Formula & Functional & Remark & Total thermal conductivity at 300 K [W m-1 K-1] & Thermal conductivity due to electrons at 300 K [W m-1 K-1] & Vibrational thermal conductivity at 300 K [W m-1 K-1] \\
\hline
amorphous Ta$_{48}$Ti$_{31}$Ni$_{21}$ alloy (at.%) & r²SCAN & a learned potential made the glass; this method failed its lab check & 5.21 & 4.73 & 0.48 \\
a-Cu$_{68}$N$_{32}$ (at.%) & r²SCAN & a learned potential made the glass; this method failed its lab check & 2.25 & 1.74 & 0.51 \\
a-Ti$_{62}$Zn$_{12}$N$_{26}$ (at.%) & r²SCAN & a learned potential made the glass; some cells are partly ordered; this method failed its lab check & 3.78 & 3.08 & 0.69 \\
amorphous Ni$_{40}$W$_{30}$B$_{20}$P$_{10}$ alloy & r²SCAN & a learned potential made the glass; this method failed its lab check & 4.49 & 3.96 & 0.54 \\
amorphous Mo42Cu36Al22 & r²SCAN & a learned potential made the glass; the alloy has partly unmixed; this method failed its lab check & 5.17 & 4.51 & 0.67 \\
amorphous Ni50Al29B12Si9 & r²SCAN & a learned potential made the glass; some cells are partly ordered; this method failed its lab check & 4.99 & 4.23 & 0.76 \\
amorphous Zr$_{80}$Cu$_{20}$ alloy & r²SCAN & a learned potential made the glass; this method failed its lab check & 5.32 & 4.70 & 0.62 \\
amorphous W$_{79}$Si$_{21}$ alloy (at.%) & r²SCAN & a learned potential made the glass; some cells are partly ordered; this method failed its lab check & 5.04 & 4.50 & 0.54 \\
amorphous Ni$_{63}$Si$_{20}$B$_{17}$ alloy (at.%) & r²SCAN & a learned potential made the glass; this method failed its lab check & 5.31 & 4.49 & 0.82 \\
amorphous Zr$_{66}$Si$_{34}$ alloy (at.%) & r²SCAN & a learned potential made the glass; this method failed its lab check & 4.18 & 3.67 & 0.50 \\
amorphous Ta$_{76}$Ti$_{24}$ alloy (at.%) & r²SCAN & a learned potential made the glass; some cells are partly ordered; this method failed its lab check & 5.43 & 4.95 & 0.48 \\
a-Mo$_{60}$Si$_{40}$ & r²SCAN & a learned potential made the glass; this method failed its lab check & 4.97 & 4.30 & 0.67 \\
amorphous Ni$_{69}$La$_{25}$P$_6$ alloy (at.%) & r²SCAN & a learned potential made the glass; this method failed its lab check & 3.60 & 3.15 & 0.46 \\
amorphous Zr55Ta25Si20 & r²SCAN & a learned potential made the glass; this method failed its lab check & 4.59 & 4.11 & 0.47 \\
amorphous W$_{68}$Ta$_{21}$Si$_{11}$ alloy (at.%) & r²SCAN & a learned potential made the glass; this method failed its lab check & 5.13 & 4.58 & 0.55 \\
amorphous W$_{70}$Si$_{13}$B$_{17}$ alloy (at.%) & r²SCAN & a learned potential made the glass; this method failed its lab check & 4.91 & 4.39 & 0.52 \\
amorphous Zr$_{66.7}$Ni$_{33.3}$ alloy (at.%) & r²SCAN & a learned potential made the glass; this method failed its lab check & 5.04 & 4.43 & 0.61 \\
amorphous Ni$_{50}$Ta$_{30}$B$_{20}$ alloy & r²SCAN & a learned potential made the glass; this method failed its lab check & 4.52 & 4.00 & 0.52 \\
amorphous Ti70Ca24W6 & r²SCAN & a learned potential made the glass; the alloy has partly unmixed; this method failed its lab check & 3.99 & 3.43 & 0.56 \\
amorphous Mo$_{79}$W$_{21}$ alloy (at.%) & r²SCAN & a learned potential made the glass; some cells are partly ordered; this method failed its lab check & 7.94 & 7.22 & 0.72 \\
a-W$_{52}$Hf$_8$B$_{40}$ (at.%) & r²SCAN & a learned potential made the glass; this method failed its lab check & 4.49 & 3.97 & 0.52 \\
a-W$_{50}$Si$_{11}$N$_{39}$ (at.%) & r²SCAN & a learned potential made the glass; this method failed its lab check & 2.78 & 2.32 & 0.45 \\
amorphous W$_{61}$Ni$_{39}$ alloy (at.%) & r²SCAN & a learned potential made the glass; some cells are partly ordered; this method failed its lab check & 5.91 & 5.36 & 0.55 \\
amorphous Mo$_{59}$Ta$_{29}$Ni$_{12}$ alloy (at.%) & r²SCAN & a learned potential made the glass; some cells are partly ordered; this method failed its lab check & 6.81 & 6.18 & 0.62 \\
amorphous Zr$_{69}$W$_{19}$B$_7$P$_5$ alloy (at.%) & r²SCAN & a learned potential made the glass; this method failed its lab check & 4.98 & 4.47 & 0.51 \\
amorphous Ni$_{41}$Cu$_{24}$Al$_{23}$P$_{12}$ alloy (at.%) & r²SCAN & a learned potential made the glass; this method failed its lab check & 5.68 & 4.98 & 0.70 \\